Calculated properties

LAK ΔSCF on r2SCAN geometries run on indium gallium oxide (amorphous, 1 In per 5 Ga), nearest metal to an H on metal at an O vacancy holding two H (charge 0) (remark: not checked against measurements; a learned potential made the glass) finished: mean shift in Ga 2p core-electron binding energy (ΔCEBE) across 4 sites where the atom is gallium, measured from that element's average in the defect-free film = -0.47 eV, minimum Ga 2p core-level binding-energy shift over 4 Ga sites (relative to the Ga mean in the defect-free film) = -0.64 eV, ΔBE(Ga 2p) relative to the Ga mean in the defect-free film (max of 4 Ga sites) = -0.34 eV, 1-sigma scatter of the Ga 2p core-electron binding energy shift (ΔCEBE) across 4 sites where the atom concerned is gallium = 0.13 eV
r2SCAN on r2SCAN+rVV10 geometries run on bare AlN(10-10) surface, surface N atom (bonded to 3 Al, and to Mg of the adsorbate; 0.1 Å above the adsorbate-free surface's top heavy atom; one of 2 alike) beside intact adsorbed MgCp2, surface coverage 1.08 nm⁻² (remark: partly dissociated, with a bond stretched by over 18%) finished: N Bader charge (ground state) = -2.37 e, Bader charge on N in the core-hole state, including the charge of the hole = -1.75 e
PBEsol + harmonic transition-state theory on rescaled r2SCAN geometries and vibrations run on Ni3Al [Pm-3m], O migration by the interstitial mechanism, under 1 bar of O2, as if the solution stayed dilute and no compound formed (remark: not checked against measurements; run without spin, though r2SCAN would give the crystal moments; beyond the dilute limit, so only a formal value) finished: base-10 logarithm of the permeability in atoms per meter per second at 100 °C = 10.8, base-10 logarithm of the permeability in atoms per meter per second at 400 °C = 13.9
r²SCAN run on amorphous-phase InGaZnO4, O atom (bonded to 1 In and 2 Ga; 2.25 Å from the defect) at interstitial H (charge +1; as a hydroxyl; nearest metals Ga at 2.4 Å, Ga at 2.5 Å, Zn at 2.7 Å, Ga at 3.0 Å and Ga at 3.1 Å) (remark: such values missed their lab check; a learned potential made the glass) finished: C_Q (e²qQ/h) of ¹⁷O = 3.58 MHz, electric-field-gradient (EFG) asymmetry η = 0.26
ωB97M-V/SMD//B3LYP-D4 with no outer waters run on aqueous [Ti(C6H5O7)(OH)3]²⁻, distorted octahedral, singlet, ligand bound by 1 alcohol O and 2 carboxyl O, protonated at carboxyl O; ligand, in any protonation state: citrate finished: Wiberg bond order from Ti to the ligand's alcohol O = 0.57, Ti–ligand Wiberg bond order (carboxyl O donor) = 0.35, lowest Ti–OH WBI = 0.85, highest WBI among the Ti–OH bonds = 0.89
ωB97M-V//ωB97X-D3(BJ) run on Cl atom elimination from PCl3 upon gas-phase electron capture to leave the PCl2⁻ anion (remark: not checked against measurements) finished: thermodynamic threshold energy at 0 K = 1.70 eV
PBEsol ΔSCF on r2SCAN+rVV10 geometries run on bare GaN(10-10) surface, surface Ga atom (bonded to 3 N, and to O of the adsorbate; 0.1 Å above the adsorbate-free surface's top heavy atom) beside reacted EtOH (split into C2H5O (on Ga) and H (on N)), surface coverage 1.01 nm⁻² (remark: its lab check passed, but had no case like this; its calibration, in a metal, may not carry over; other products may be lower) finished: BE(Ga 2p3/2) relative to E_vac of the surface prior to adsorption (single-line experimental calibration) = 1121.65 eV
B2GP-PLYP-D3(BJ)//ωB97X-D3(BJ) run on the gas-phase dissociative ionization e⁻ + HfOF2 → HfF2 + O⁺ + 2 e⁻ (remark: not checked against measurements; the spin-orbit correction may lower a closed shell slightly too much) finished: thermodynamic threshold energy at 0 K = 20.56 eV
ωB97M-V//ωB97X-D3(BJ) run on gaseous GaBr3(OMe2), name: tribromo(dimethyl ether)gallium (remark: not checked against measurements) finished: vertical ionization potential = 10.18 eV, adiabatic IE = 9.43 eV, adiabatic electron affinity (optimised anion fragmented but still loosely held together) = 1.31 eV, VDE of the anionic complex of weakly interacting fragments = 3.40 eV
HSE run on Ta6Zn7 [R-3m], r2SCAN structure finished: areal ballistic conductance for transport normal to the (0001) plane = 0.295 ×10¹⁵ S/m², areal ballistic conductance for transport normal to the (10-10) plane = 0.183 ×10¹⁵ S/m², areal ballistic conductance for transport normal to the (11-20) plane = 0.182 ×10¹⁵ S/m², areal ballistic conductance for transport normal to the (10-11) plane = 0.187 ×10¹⁵ S/m²
r²SCAN run on bcc Mo, He interstitial migration, path: the lowest for long-range travel finished: migration barrier = 0.07 eV
r²SCAN run on β-Si3N4 [P63/m], Ti on Si's site next to a vacancy of N, charge -1, on the N site with 3 Si at 1.73 Å (remark: such values missed their lab check; the frozen core may make Si's shifts 10 to 20% too large) finished: initial-state Si 2p core-level binding-energy shift relative to the perfect crystal, averaged over 2 atoms 2.1 Å from the defect center = -1.23 eV, initial-state Si 2p core-level binding-energy shift relative to the perfect crystal, averaged over 2 atoms 3.1 Å from the defect center = -0.68 eV, initial-state Si 2p core-level binding-energy shift relative to the perfect crystal, averaged over 2 atoms 3.5 Å from the defect center = -0.76 eV
r2SCAN + dilute-defect thermodynamics run on RuSi [Pm-3m], Ru on Si's site (remark: not checked against measurements) finished: effective energy of formation of the defect at low temperature, stoichiometric crystal = 4.63 eV
DFT-LDA run on Lu-Nb co-doped m-HfO2 (P21/c), 3.12 cat% Lu and 3.12 cat% Nb, zero pressure, one Hf30LuNbO64 SQS (remark: not checked against measurements) finished: minimum pseudocubic lattice parameter = 5.050 angstrom, intermediate pseudocubic lattice constant = 5.144 angstrom, maximum pseudocubic lattice parameter = 5.214 angstrom
ωB97M-V//ωB97X-D3(BJ) run on gaseous TaS2, name: tantalum disulfide finished: Ta 5d component of the MO emptied upon vertical ionization = 59 %, Ta 6s component of the MO emptied upon vertical ionization = 37 %, RMS radius of the orbital vacated by vertical ionization = 1.5 angstrom
a collision-limit estimate on CCSD(T)//PBE0-D3(BJ) run on the gas-phase reaction TaEt5 → TaEt4 + Et (remark: not checked against measurements) finished: maximum possible log10 k∞ at 200 °C, k∞ in s⁻¹ = -3.8, maximum possible log10 k∞ at 300 °C, k∞ in s⁻¹ = 0.5, maximum possible log10 k∞ at 400 °C, k∞ in s⁻¹ = 3.5
HSE06 at r2SCAN's lattice run on alpha-quartz SiO2, C_Si–Ge_Si complex, charge +1, C1 symmetry, local vibrational mode: the 2nd highest of 2 (remark: its lab check passed, but had no case like this) finished: wave number within the harmonic approximation = 1533 cm⁻¹
HSE06 on r2SCAN geometries run on one additional K atom in an amorphous SiO2 network carrying one OH group per six Si atoms, charge: +1, configurational average over supercells (remark: not checked against measurements; the glass is a bond-switching model) finished: energy barrier to migrate 10 Å from the most stable site = 0.89 eV
r2SCAN on r2SCAN+rVV10 geometries run on Be_Al substitutional defect at the 180° DW on (11-20) in wz-AlN, armchair polarity inversion boundary, -1 charge state, one defect for every 107 Å² of boundary (remark: not checked against measurements; uncorrected for its images' field, which can attract the wall) finished: defect–domain-wall binding energy (positive = attractive) = 0.128 eV, unsigned energy difference of the defect between the two domains = 0.000 eV
r2SCAN-D4//ωB97X-D3(BJ) run on the gas-phase dissociative ionization e⁻ + Sb(SH)2 → Sb(SH) + SH⁺ + 2 e⁻ (remark: not checked against measurements) finished: thermodynamic threshold energy at 0 K = 12.82 eV
GGA-PBEsol run on individual S atom on the (0001) surface of Ru (remark: the same calculation in r2SCAN+rVV10 missed its lab check on barriers) finished: lowest hopping diffusion barrier = 0.506 eV
r2SCAN+rVV10 run on H/Si0.5Ge0.5(100)-(2×1) with two H per dimer (one on each atom), band of the Si-H stretch of SiH bonded to two Ge and Si (one mode per cell) at the reacting site before the step Si-H* + MoO2Cl2 → Si-MoO2Cl* + HCl, 1.2 nm² per periodic cell (remark: one random arrangement of the alloy) finished: mean bond distance of the stretching bonds = 1.492 angstrom, Cartesian interatomic force constant along the bond = 16.2 eV/Å²
LDA on r2SCAN+rVV10 geometries run on a shorted capacitor of wurtzite AlN (0001) between Mo(110) electrodes, 12 cation planes thick, bcc Mo strained to fit the film, abrupt single-domain model (remark: the same calculation in r2SCAN+rVV10 missed its lab check; includes any change in the interface's bonding) finished: switching-induced shift of the electron injection barrier (P away from minus toward the electrode) = -0.58 eV
r²SCAN run on ZrB2 [P6/mmm, No. 191], γ-line for a rigid shift of 1/3[11-20] on the (0001) plane, interplanar spacing 1.78 Å at the slip plane finished: slip vector magnitude = 3.167 angstrom